DFT results

Q: What does HSE06 with spin–orbit coupling give for valence-band holes in anti-K2NiF4-type K4OBr2?
A: The thermoelectric power (TEP) at room temperature with doping of 1e+18 per cubic centimetre is 713 μV/K, the thermoelectric power (TEP) at room temperature with doping of 1e+19 per cubic centimetre is 514 μV/K, the thermoelectric power (TEP) at room temperature with doping of 1e+20 per cubic centimetre is 317 μV/K and the thermoelectric power (TEP) at room temperature with doping of 1e+21 per cubic centimetre is 129 μV/K.

Q: What does r2SCAN with spin–orbit coupling give for holes in Zn4InGaO7 (P63/mmc)?
A: The thermoelectric power (TEP) at room temperature with doping of 1e+18 per cubic centimetre is 666 μV/K, the thermoelectric power (TEP) at room temperature with doping of 1e+19 per cubic centimetre is 468 μV/K, the thermoelectric power (TEP) at room temperature with doping of 1e+20 per cubic centimetre is 276 μV/K and the thermoelectric power (TEP) at room temperature with doping of 1e+21 per cubic centimetre is 98 μV/K.

Q: What does r2SCAN with spin–orbit coupling give for electrons in the conduction band of orthorhombic CuTaO3 (Pnma) (remark: The undoped crystal's own electrons and holes change the coefficient by 10 μV/K or more up to 10¹⁹ per cm³ at 900 K, and the second set's often at heavier doping and lower temperature too. Those values hang on the gap, and on giving electrons and holes the same relaxation time. r2SCAN usually makes a gap too narrow. HSE06 gives these bands a gap of 2.03 eV)?
A: The thermoelectric power (TEP) at room temperature with doping of 1e+18 per cubic centimetre is -559 μV/K, the thermoelectric power (TEP) at room temperature with doping of 1e+19 per cubic centimetre is -369 μV/K, the thermoelectric power (TEP) at room temperature with doping of 1e+20 per cubic centimetre is -217 μV/K and the thermoelectric power (TEP) at room temperature with doping of 1e+21 per cubic centimetre is -87 μV/K.

Q: What does HSE06 with spin–orbit coupling give for electrons in the conduction band of monoclinic ZnBeS2 (Cm)?
A: The thermoelectric power (TEP) at room temperature with doping of 1e+18 per cubic centimetre is -468 μV/K, the thermoelectric power (TEP) at room temperature with doping of 1e+19 per cubic centimetre is -276 μV/K, the thermoelectric power (TEP) at room temperature with doping of 1e+20 per cubic centimetre is -117 μV/K and the thermoelectric power (TEP) at room temperature with doping of 1e+21 per cubic centimetre is -30 μV/K.

Q: What does HSE06 with spin–orbit coupling give for valence-band holes in tetragonal Cu2GaAlS4 (I-42m)?
A: The thermoelectric power (TEP) at room temperature with doping of 1e+18 per cubic centimetre is 554 μV/K, the thermoelectric power (TEP) at room temperature with doping of 1e+19 per cubic centimetre is 358 μV/K, the thermoelectric power (TEP) at room temperature with doping of 1e+20 per cubic centimetre is 174 μV/K and the thermoelectric power (TEP) at room temperature with doping of 1e+21 per cubic centimetre is 63 μV/K.

Q: What does r2SCAN with spin–orbit coupling give for valence-band holes in cubic Li2AuIn (F-43m) (remark: The undoped crystal's own electrons and holes change the coefficient by 10 μV/K or more up to 10²⁰ per cm³ at 300 K, up to 10²¹ at 600 K and up to 10²¹ at 900 K, and the second set's often at heavier doping and lower temperature too. Those values, of which some even have their sign reversed, hang on the overlap, and on giving electrons and holes the same relaxation time. r2SCAN can close a real gap. HSE06 gives these bands no gap)?
A: The thermoelectric power (TEP) at room temperature with doping of 1e+18 per cubic centimetre is 0 μV/K, the thermoelectric power (TEP) at room temperature with doping of 1e+19 per cubic centimetre is 0 μV/K, the thermoelectric power (TEP) at room temperature with doping of 1e+20 per cubic centimetre is 0 μV/K and the thermoelectric power (TEP) at room temperature with doping of 1e+21 per cubic centimetre is 0 μV/K.

Task: estimate the r2SCAN with spin–orbit coupling result for electrons in AgMg2AlTe4 (I-42m).
Answer: thermoelectric power (TEP) at room temperature with doping of 1e+18 per cubic centimetre -275 μV/K, thermoelectric power (TEP) at room temperature with doping of 1e+19 per cubic centimetre -108 μV/K and thermoelectric power (TEP) at room temperature with doping of 1e+20 per cubic centimetre -55 μV/K

Task: estimate the HSE06 with spin–orbit coupling result for valence-band holes in cubic NaAlSiO4 (P213) (remark: The holes are so heavy that they may hop rather than move in bands, which the calculation assumes).
Answer: thermoelectric power (TEP) at room temperature with doping of 1e+18 per cubic centimetre 827 μV/K, thermoelectric power (TEP) at room temperature with doping of 1e+19 per cubic centimetre 628 μV/K, thermoelectric power (TEP) at room temperature with doping of 1e+20 per cubic centimetre 430 μV/K and thermoelectric power (TEP) at room temperature with doping of 1e+21 per cubic centimetre 234 μV/K

Task: estimate the r2SCAN with spin–orbit coupling result for valence-band holes in orthorhombic Pt2NiGe (Fmmm) (remark: The undoped crystal's own electrons and holes change the coefficient by 10 μV/K or more up to 10²¹ per cm³ at 300 K, up to 10²¹ at 600 K and up to 10²¹ at 900 K, and the second set's often at heavier doping and lower temperature too. Those values, of which some even have their sign reversed, hang on the overlap, and on giving electrons and holes the same relaxation time. HSE06 gives these bands no gap).
Answer: thermoelectric power (TEP) at room temperature with doping of 1e+18 per cubic centimetre 24 μV/K, thermoelectric power (TEP) at room temperature with doping of 1e+19 per cubic centimetre 25 μV/K, thermoelectric power (TEP) at room temperature with doping of 1e+20 per cubic centimetre 29 μV/K and thermoelectric power (TEP) at room temperature with doping of 1e+21 per cubic centimetre 51 μV/K

Task: estimate the r2SCAN with spin–orbit coupling result for valence-band holes in triclinic TeSe (P1) (remark: The undoped crystal's own electrons and holes change the coefficient by 10 μV/K or more up to 10¹⁸ per cm³ at 600 K and up to 10¹⁹ at 900 K, and the second set's often at heavier doping and lower temperature too. Those values hang on the gap, and on giving electrons and holes the same relaxation time. r2SCAN usually makes a gap too narrow. HSE06 gives these bands a gap of 0.86 eV).
Answer: thermoelectric power (TEP) at room temperature with doping of 1e+18 per cubic centimetre 449 μV/K, thermoelectric power (TEP) at room temperature with doping of 1e+19 per cubic centimetre 265 μV/K, thermoelectric power (TEP) at room temperature with doping of 1e+20 per cubic centimetre 137 μV/K and thermoelectric power (TEP) at room temperature with doping of 1e+21 per cubic centimetre 51 μV/K

Task: estimate the HSE06 with spin–orbit coupling result for electrons in the conduction band of monoclinic CdZn2Se3 (Cc).
Answer: thermoelectric power (TEP) at room temperature with doping of 1e+18 per cubic centimetre -233 μV/K, thermoelectric power (TEP) at room temperature with doping of 1e+19 per cubic centimetre -81 μV/K and thermoelectric power (TEP) at room temperature with doping of 1e+20 per cubic centimetre -22 μV/K

Task: estimate the r2SCAN with spin–orbit coupling result for electrons in the conduction band of tetragonal Ba4CaF10 (I4/m).
Answer: thermoelectric power (TEP) at room temperature with doping of 1e+18 per cubic centimetre -416 μV/K, thermoelectric power (TEP) at room temperature with doping of 1e+19 per cubic centimetre -225 μV/K, thermoelectric power (TEP) at room temperature with doping of 1e+20 per cubic centimetre -83 μV/K and thermoelectric power (TEP) at room temperature with doping of 1e+21 per cubic centimetre -38 μV/K

Q: What does r2SCAN with spin–orbit coupling give for valence-band holes in monoclinic CaV2O2F8 (C2/m)?
A: The thermoelectric power (TEP) at room temperature with doping of 1e+18 per cubic centimetre is 758 μV/K, the thermoelectric power (TEP) at room temperature with doping of 1e+19 per cubic centimetre is 559 μV/K, the thermoelectric power (TEP) at room temperature with doping of 1e+20 per cubic centimetre is 361 μV/K and the thermoelectric power (TEP) at room temperature with doping of 1e+21 per cubic centimetre is 169 μV/K.

Q: What does r2SCAN with spin–orbit coupling give for electrons in the conduction band of tetragonal Mg2TiIr5B2 (P4/mbm) (remark: The undoped crystal's own electrons and holes change the coefficient by 10 μV/K or more up to 10²¹ per cm³ at 300 K, up to 10²¹ at 600 K and up to 10²¹ at 900 K, and the second set's often at heavier doping and lower temperature too. Those values, of which some even have their sign reversed, hang on the overlap, and on giving electrons and holes the same relaxation time. r2SCAN can close a real gap)?
A: The thermoelectric power (TEP) at room temperature with doping of 1e+18 per cubic centimetre is 6 μV/K, the thermoelectric power (TEP) at room temperature with doping of 1e+19 per cubic centimetre is 6 μV/K, the thermoelectric power (TEP) at room temperature with doping of 1e+20 per cubic centimetre is 6 μV/K and the thermoelectric power (TEP) at room temperature with doping of 1e+21 per cubic centimetre is 5 μV/K.

Q: What does HSE06 with spin–orbit coupling give for valence-band holes in monoclinic ZnSiAsP (Cc)?
A: The thermoelectric power (TEP) at room temperature with doping of 1e+18 per cubic centimetre is 395 μV/K, the thermoelectric power (TEP) at room temperature with doping of 1e+19 per cubic centimetre is 220 μV/K, the thermoelectric power (TEP) at room temperature with doping of 1e+20 per cubic centimetre is 115 μV/K and the thermoelectric power (TEP) at room temperature with doping of 1e+21 per cubic centimetre is 50 μV/K.

Task: estimate the r2SCAN with spin–orbit coupling result for valence-band holes in orthorhombic Bi2Ga4O9 (Pbam).
Answer: thermoelectric power (TEP) at room temperature with doping of 1e+18 per cubic centimetre 783 μV/K, thermoelectric power (TEP) at room temperature with doping of 1e+19 per cubic centimetre 585 μV/K, thermoelectric power (TEP) at room temperature with doping of 1e+20 per cubic centimetre 387 μV/K and thermoelectric power (TEP) at room temperature with doping of 1e+21 per cubic centimetre 194 μV/K

Task: estimate the HSE06 with spin–orbit coupling result for electrons in NaAuF4 (I4/mcm).
Answer: thermoelectric power (TEP) at room temperature with doping of 1e+18 per cubic centimetre -747 μV/K, thermoelectric power (TEP) at room temperature with doping of 1e+19 per cubic centimetre -549 μV/K, thermoelectric power (TEP) at room temperature with doping of 1e+20 per cubic centimetre -351 μV/K and thermoelectric power (TEP) at room temperature with doping of 1e+21 per cubic centimetre -157 μV/K

Task: estimate the r2SCAN with spin–orbit coupling result for valence-band holes in triclinic Na3MgHP2O8 (P-1).
Answer: thermoelectric power (TEP) at room temperature with doping of 1e+18 per cubic centimetre 704 μV/K, thermoelectric power (TEP) at room temperature with doping of 1e+19 per cubic centimetre 506 μV/K, thermoelectric power (TEP) at room temperature with doping of 1e+20 per cubic centimetre 310 μV/K and thermoelectric power (TEP) at room temperature with doping of 1e+21 per cubic centimetre 128 μV/K

Q: What does r2SCAN with spin–orbit coupling give for electrons in the conduction band of hexagonal Y3CuSnS7 (P63)?
A: The thermoelectric power (TEP) at room temperature with doping of 1e+18 per cubic centimetre is -546 μV/K, the thermoelectric power (TEP) at room temperature with doping of 1e+19 per cubic centimetre is -349 μV/K, the thermoelectric power (TEP) at room temperature with doping of 1e+20 per cubic centimetre is -166 μV/K and the thermoelectric power (TEP) at room temperature with doping of 1e+21 per cubic centimetre is -48 μV/K.

Task: estimate the HSE06 with spin–orbit coupling result for electrons in the conduction band of novgorodovaite (Ca2(C2O4)Cl2·2H2O).
Answer: thermoelectric power (TEP) at room temperature with doping of 1e+18 per cubic centimetre -688 μV/K, thermoelectric power (TEP) at room temperature with doping of 1e+19 per cubic centimetre -490 μV/K, thermoelectric power (TEP) at room temperature with doping of 1e+20 per cubic centimetre -292 μV/K and thermoelectric power (TEP) at room temperature with doping of 1e+21 per cubic centimetre -103 μV/K

Task: estimate the r2SCAN with spin–orbit coupling result for valence-band holes in barium tetragermanate-type BaSi4O9 (P321).
Answer: thermoelectric power (TEP) at room temperature with doping of 1e+18 per cubic centimetre 659 μV/K, thermoelectric power (TEP) at room temperature with doping of 1e+19 per cubic centimetre 461 μV/K, thermoelectric power (TEP) at room temperature with doping of 1e+20 per cubic centimetre 268 μV/K and thermoelectric power (TEP) at room temperature with doping of 1e+21 per cubic centimetre 102 μV/K

Task: estimate the HSE06 with spin–orbit coupling result for valence-band holes in monoclinic La2ZnO4 (C2/m).
Answer: thermoelectric power (TEP) at room temperature with doping of 1e+18 per cubic centimetre 710 μV/K, thermoelectric power (TEP) at room temperature with doping of 1e+19 per cubic centimetre 512 μV/K, thermoelectric power (TEP) at room temperature with doping of 1e+20 per cubic centimetre 318 μV/K and thermoelectric power (TEP) at room temperature with doping of 1e+21 per cubic centimetre 141 μV/K

Q: What does HSE06 with spin–orbit coupling give for electrons in the conduction band of monoclinic Li4Ba3Sn8 (C2/m)?
A: The thermoelectric power (TEP) at room temperature with doping of 1e+18 per cubic centimetre is -40 μV/K, the thermoelectric power (TEP) at room temperature with doping of 1e+19 per cubic centimetre is -41 μV/K, the thermoelectric power (TEP) at room temperature with doping of 1e+20 per cubic centimetre is -40 μV/K and the thermoelectric power (TEP) at room temperature with doping of 1e+21 per cubic centimetre is -7 μV/K.

Q: What does HSE06 with spin–orbit coupling give for valence-band holes in monoclinic Na3SnSi3O9F (C2/m) (remark: The holes are so heavy that they may hop rather than move in bands, which the calculation assumes)?
A: The thermoelectric power (TEP) at room temperature with doping of 1e+18 per cubic centimetre is 697 μV/K, the thermoelectric power (TEP) at room temperature with doping of 1e+19 per cubic centimetre is 498 μV/K, the thermoelectric power (TEP) at room temperature with doping of 1e+20 per cubic centimetre is 301 μV/K and the thermoelectric power (TEP) at room temperature with doping of 1e+21 per cubic centimetre is 104 μV/K.